Calculated properties

Task: estimate the WC result for an atomically thin sheet of Bi$_2$Sb$_2$SeS$_3$Te$_2$ (remark: doubtful).
Answer: electron affinity χ 4.72 eV

Q: What does HSE06 hybrid DFT give for the (001) face of rutile HfO$_2$ (P4$_2$/mnm) (6.4 Å thin film)?
A: The IP is 7.61 eV.

Q: What does SevenNet-0 (machine-learned potential) give for a neutral O vacancy in Ba2CuO2Br (R-3m) (24-atom cell, from the pure elements)?
A: The formation enthalpy is 4.93 eV.

Task: estimate the r2SCAN meta-GGA result for tetragonal GaAl$_2$N$_2$As (I$\bar{4}$m2).
Answer: electronic density of states near the Fermi level (within about 0.2 eV) 0.116 states/eV per atom

Task: estimate the PBE+D3(BJ) result for monoclinic Hf$_2$ZrSe$_4$Te$_2$ (C2/m).
Answer: a-axis lattice constant 14.33 Å, b 3.770 Å, unit cell dimension c 9.011 Å, ρ 7.239 g/cm3, mean distance to the closest neighbouring atom 2.708 Å and conventional unit cell angle β 106.1 degrees

Q: What does PBE+D3(BJ) give for an atomically thin sheet of monoclinic HfTiS$_2$Se$_2$ (Cm) (layer count 2)?
A: The mean distance to the closest neighbouring atom is 2.493 Å, the z$_{max}$ − z$_{min}$ of the atomic positions is 9.081 Å and the mean interlayer d-spacing is 5.879 Å.

Task: estimate the DFT (PBEsol) result for stannite CuZn$_2$GaSe$_4$.
Answer: calculated maximum gap around the Fermi energy 0.558 eV and calculated gap between the highest occupied and lowest unoccupied levels 0.558 eV

Task: estimate the PET-OMat-S (machine-learned potential) result for Se substituting for Br in Ru2PS2Br (P21) (1 in 4).
Answer: substitution energy -0.54 eV

Task: estimate the MACE-MPA-0 (machine-learned potential) result for the (010) face of orthorhombic NbWB$_2$ (Amm2) (4.8 Å thin film).
Answer: surface energy per unit area 3.31 J/m²

Q: What does DFT (PBE) give for the (110) face of osbornite (TiN) (4.5 Å thin film)?
A: The E$_{vac}$ − E$_F$ is 3.26 eV.
In the lab, TiN (Fm-3m) shows a work function of 3.75 eV.

Task: estimate the DFT-LDA result for Zr2CS MAX phase (P63/mmc).
Answer: electronic density of states near the Fermi level (within about 0.4 eV) 0.232 states/eV per atom

Q: What does PW91 give for the (11$\bar{2}$0) face of trigonal InBNP (P3m1) (8.4 Å thin film)?
A: The IP is 4.81 eV.

Task: estimate the DFT (PBE) result for a (110)-oriented film of TiZn (t ≈ 9 Å, outermost Zn atoms replaced with Al).
Answer: electronic density of states near the Fermi level (within about 0.2 eV) 0.843 states/eV per atom, spin polarization around the Fermi energy -12.34 % and highest spin magnetic moment among all atomic sites 0.413 μ_B

Q: What does DFT (PBEsol) give for Si substituting for Bi (site 2 of 2) in Bi2VAsO8 (C2) (1 in 4) (remark: doubtful)?
A: The net spin magnetization integrated over the cell is 0.333 μ_B and the highest spin magnetic moment among all atomic sites is 0.063 μ_B.

Task: estimate the DFT (PBE) result for the (010) face of orthorhombic NbW (Cmmm) (9.0 Å thin film).
Answer: electronic density of states near the Fermi level (within about 0.2 eV) 0.856 states/eV per atom

Q: What does DFT-LDA give for the (11$\bar{2}$0) face of rhombohedral In$_4$AlP$_5$ (R3m) (4.1 Å thin film)?
A: The IP is 5.72 eV.